HSE12s predicts that the (010) surface of SrSnS2 (space group P21/m) (10.4 Å film) has an electron affinity of 3.09 eV.

HISS gives a (010)-oriented CaTiF6 surface (space group C2/m) (11.6 Å thick film) an electron affinity of 4.15 eV.

HSE06 hybrid DFT gives a (10-11)-oriented Ba2SH2 surface (space group P-3m1) (10.2 Å thick film) an electron affinity of 0.69 eV.

As measured, Bi2Te3 (R-3m) has an electron affinity of 5.2 eV. HISS gives a freestanding sheet of Bi2Te3 (space group R3m) (2-layer slab) an electron affinity of 4.45 eV.

optB86b-vdW predicts that a freestanding sheet of Sn2ZnO3 (space group Pmmn) (1-layer slab) has an electron affinity of 2.75 eV.

HSE06 hybrid DFT gives a (11-20)-oriented SrAlSiH surface (space group P3m1) (8.4 Å thick film) an electron affinity of 3.17 eV.

r2SCAN meta-GGA gives a (100)-oriented LiZnPO4 surface (space group I-4) (4.7 Å thick film) an electron affinity of 3.38 eV.

r2SCAN+D4 gives a (100)-oriented LiSrBi surface (space group Pnma) (4.0 Å thick film) an electron affinity of 1.66 eV.

HSE06 hybrid DFT predicts that a (11-20)-oriented BaIrPdO6 surface (space group P312) (10.5 Å thick film) (remark: doubtful) has an electron affinity of 5.25 eV.

r2SCAN+D3(BJ) predicts that a freestanding sheet of 1T-TiS2 (space group P-3m1) (2-layer slab) has an electron affinity of 5.82 eV.

r2SCAN+D3(BJ) gives a freestanding sheet of MgGeO3 (space group P21/m) (2-layer slab) an electron affinity of 4.26 eV.

HSEsol+SOC predicts that the (100) surface of PbO2 (space group Pnma) (12.2 Å film) has an electron affinity of 7.24 eV.

r2SCAN+D3(BJ) predicts that a (100)-oriented MgZn2S2Se surface (space group Imm2) (3.9 Å thick film) has an electron affinity of 3.07 eV.

DFT (PBEsol) gives a (11-20)-oriented HgAs2 surface (space group P-3m1) (9.2 Å thick film) an electron affinity of 4.15 eV.

r2SCAN meta-GGA gives a (110)-oriented Cu2CdSiS2Te2 surface (space group Fmm2) (8.6 Å thick film) an electron affinity of 4.83 eV.

r2SCAN meta-GGA predicts that a freestanding sheet of HfNAt has an electron affinity of 3.78 eV.

rVV10 gives a freestanding sheet of SbTeBr (space group P3m1) (2-layer slab) (remark: doubtful) an electron affinity of 5.92 eV.

r2SCAN meta-GGA predicts that the (001) surface of ScBiO3 (space group P21/c) (15.0 Å film) has an electron affinity of 2.31 eV.

DFT-LDA predicts that a (110)-oriented LiTlSe2 surface (space group I-42d) (6.3 Å thick film) has an electron affinity of 4.51 eV.

r2SCAN meta-GGA gives a (100)-oriented KMnCl3 surface (space group P4/mbm) (3.4 Å thick film) (remark: not the ground state) an electron affinity of 3.00 eV.

WC gives the (110) surface of Ca2NH (space group Fd-3m) (8.8 Å film) an electron affinity of 1.36 eV.

r2SCAN+D4 gives a (100)-oriented AgGa2AsSe2 surface (space group I-4m2) (8.0 Å thick film) an electron affinity of 4.50 eV.

HSE06 hybrid DFT gives a (010)-oriented Al2NP surface (space group Cm) (8.7 Å thick film) an electron affinity of 3.81 eV.

DFT-LDA gives a (110)-oriented Zn2CdS3 surface (space group Cmc21) (11.7 Å thick film) an electron affinity of 4.17 eV.